Simulation summary

Crystal, System, Theory, Remark, "E_seg at the most stable segregation site, relative to a substitutional site in bulk RuAl (negative if bound) [eV]"
Σ5 (210)[001] symmetric tilt coincidence-site-lattice boundary in CsCl-type RuAl with P occupying the Ru site, Γ = 1/1.19 atoms/nm², RPBE, not checked against measurements, -2.53